Crystal & Space group & System & experimental value & Method & Remark & Result \\
\hline
intermetallic Cd$_3$Al & P4/mmm, no. 123 & - & - & LDA & doubtful & Fermi velocity averaged over the Fermi surface 12.97 10⁵ m/s \\
PbVN2 & R-3m & at 4 GPa & - & RPBE & - & Fermi velocity averaged over the Fermi surface 4.431 10⁵ m/s \\
MnNi3 & Pm-3m & +1.6% biaxial strain in the (110) plane, other dimensions held & unstrained MnNi3 (Pm-3m): ordered moment = 3.18 μB (powder, for Mn, ordered, W = 0.905, neutron diffraction) & LDA & - & Fermi velocity averaged over the Fermi surface 1.926 10⁵ m/s; spin polarization around the Fermi energy 16.41 %; max. atomic spin moment m$_s$ 2.806 Bohr magnetons; strain energy 8.590 meV/atom; average in-plane normal stress (+ tensile, − compressive) 8.101 GPa \\
NiAl2 & P-3m1 & - & - & optB88-vdW & doubtful & Fermi velocity averaged over the Fermi surface 5.847 10⁵ m/s \\
intermetallic IrPt$_2$ & Immm, no. 71 & - & - & revTPSS & - & Fermi velocity averaged over the Fermi surface 3.576 10⁵ m/s \\
intermetallic LiIr & P$\bar{6}$m2, no. 187 & shear strain of +6.75% between the [0001] and [11$\bar{2}$0] directions & - & rev-vdW-DF2 & doubtful & Fermi velocity averaged over the Fermi surface 4.922 10⁵ m/s \\
intermetallic AgNiAl$_2$ & P$\bar{6}$m2, no. 187 & - & - & r²SCAN & - & Fermi velocity averaged over the Fermi surface 7.317 10⁵ m/s \\
titanium silicide (TiSi) & P6$_3$/mmc, no. 194 & - & - & rSCAN & - & Fermi velocity averaged over the Fermi surface 3.526 10⁵ m/s \\